Simulation summary

| Crystal | Case | Functional | Remark | Result |
|---|---|---|---|---|
| coherent rutile TiO2/SiO2 multilayer with periodic (101) stacking | fully relaxed P21/c cell, 2/1 cation-plane repeat, ideal rutile coordinate system | r2SCAN+rVV10 | this method missed its lab check; undoped rutile TiO2 comes out much too soft | soft-mode frequency ωs in the a direction 186 cm^-1; frequency of the b-polarised soft phonon 205 cm^-1; frequency of the soft mode polarized along c 225 cm^-1; ratio of the soft-mode dielectric strength to the ionic permittivity along a 0.25; soft-mode fraction of the ionic dielectric constant along b 0.66; soft-mode fraction of the ionic dielectric constant along c 0.46 |
| a 6-atom Sn cluster on α-cristobalite SiO2(101) with 4.9 single silanols per nm² | lowest form found, unreacted with the surface | r2SCAN+rVV10 | this method missed its lab check | energy released per atom when isolated adatoms aggregate into the cluster (positive if exothermic) 2.01 eV; energy required to detach a single atom from the cluster onto the bare surface as an isolated adatom 2.87 eV; average binding energy per atom of the supported cluster, free-atom reference (positive = bound) 2.78 eV; energy to split into supported clusters of 4 and 2 atoms 3.55 eV; energy to split into supported clusters of 3 and 3 atoms 4.49 eV |
| gas-phase reaction HfCpCl3 + HOSiH2OSiH2OH → Hf(OSiH2OSiH2OH)Cl3 + CpH | path: direct proton transfer from the second OH; second reactant: a molecular model of a pair of neighbouring silanols; surface modeled: silica | ωB97X-D3(BJ) | - | entropy change at 298 K and 1 bar from the separated reactants to the singlet activated complex of step 2 of 2 -225.8 J/(mol K); zero-point correction to the barrier measured from the separated reactants for step 2 of 2 on the singlet pathway -3.7 kJ mol⁻¹ |
| amorphous InGaZnO4 of low density (5.24 g/cm³) | Ga atom (bonded to 4 O; 3.60 Å from the defect) at interstitial H (charge +1; as a hydroxyl; nearest metals Ga at 2.4 Å, Zn at 2.7 Å, Zn at 2.9 Å, Zn at 2.9 Å and Ga at 3.1 Å) | LAK on r2SCAN geometries | such values missed their lab check; a learned potential made the glass; the sign means little, as η is near 1 | NQCC C_Q for Ga-71 -10.0 MHz |
| polar o-ZrO2 with 6.25% of the cations replaced by Cd and 3.12% of the O sites left vacant as compensation | unstressed, one Zr30Cd2O62 SQS, uniform polarization inversion, SA-type oxygen displacement across the cation planes, Pbcm structure on the path | HSE06 on r2SCAN+rVV10 geometries | not checked against measurements | polarization switching barrier 154.3 meV per formula unit |
| gas-phase dissociative electron attachment e⁻ + ZrMe4 → ZrMe3⁻ + CH3 | - | B2GP-PLYP-D3(BJ)//ωB97X-D3(BJ) | not checked against measurements | Eth (thermochemical, 0 K) 2.64 eV |
| the reaction HN(CH3)2* → N(CH3)2* + H* on Si-terminated MnP-type RhSi(011) (axes b < a < c) | - | harmonic transition-state theory on RPBE//rev-vdW-DF2 | - | log10(kf/s⁻¹) at 200 °C 5.4; log10(kf/s⁻¹) at 300 °C 6.7; log10(kf/s⁻¹) at 400 °C 7.6; base-10 logarithm of the per-site reverse rate constant in s⁻¹ at 300 °C and unit coverages 5.9; log10 of the reactive sticking probability at 300 °C -4.0 |
| amorphous Si3N4 with 4.3 NH2 and 4.3 NH per nm² | reaction [C6H5S]* + HfCp(NMe2)3 → NMe2* + [C6H5S]Hf(C5H5)(NMe2)2 (HfCp(NMe2)3 = (cyclopentadienyl)tris(dimethylamido)hafnium) at a full inhibitor layer of benzenethiol (bound by PhSH + NH2* → C6H5S* + NH3; 3.4 per nm²), less one molecule per cell,, 1.16 nm² cell, gas at 10 Pa | transition-state theory on HSE06-D3(BJ)//r2SCAN+rVV10 | not checked against measurements; from a constrained structure, not a true saddle; its edge-sharing tetrahedra may be unusually reactive; one patch of a glass that a learned potential made; the slab has a lower form; with estimated vibrations | log10(k/s⁻¹) from the adsorbed state at 250 °C -29.7 |
| bare Si(100) in the p(2×2) buckled-dimer reconstruction | intact adsorbed W(CO)6, adsorption density 0.85 nm⁻² | r2SCAN on r2SCAN+rVV10 geometries | at best metastable, as a reacted form is lower | adsorption-induced vacuum level shift ΔE_vac (relative to the surface without adsorbate) -0.15 eV |
| β-ZrF4(100) with one added ZrF4 unit | reaction Zr* + 4 F* + Al(CH3)3(g) → ZrF3(CH3)(g) + AlF(CH3)2(g) at the added Zr atom (originally bonded to 6 F), lateral cell area of 1.54 nm² | ωB97M-V//r2SCAN+rVV10 | r2SCAN+rVV10 missed its lab check on which materials etch | overall reaction energy, normalized per atom removed 2.26 eV |
| polar orthorhombic (Pca21) Hf0.5Zr0.5O2 with Gd on 3.12% of the cation sites, Sc on 3.12% of the cation sites and compensating vacancies on 1.56% of the O sites | stress-free, one quasi-random Hf15Zr15GdScO63 cell, single domain, axis 1 the long one and 3 along the polarization as counted from fluorite | HSE | not checked against measurements | stiffness coefficient C11 353 GPa; stiffness coefficient C22 398 GPa; stiffness coefficient C33 398 GPa; stiffness coefficient C23 129 GPa; stiffness coefficient C13 106 GPa; stiffness coefficient C12 138 GPa |
| SiO2/Si3N4 stack (structure 2) | mean line of the regular O atoms inside the amorphous SiO2 in a stack | r2SCAN ΔSCF on HSE06 geometries | one small model of the interface | XPS binding energy of O 1s from the valence-band edge of amorphous Si3N4, with single-line calibration to experiment 531.92 eV |